Calculated properties

Compound; System; Functional; Remark; net spin polarization N↑ − N↓ in charge state +1 [Bohr magnetons]; Minimum C–C distance across the vacancy (q = +1) [Å]; Peak single-atom spin from Hirshfeld population analysis, on C, in the +1 charge state [Bohr magnetons]
V_Si near the interface of SiO2 on the polar faces of 4H-SiC, model 4; SiO2 on carbon-face (000-1) 4H-SiC, site in the SiC 6.4 Å away from interface 2, with 4 nearest-neighbour C; hybrid DFT (HSE06); "one site in one model; the defect moves or rebonds away from this site"; 1; 1.56; 0.48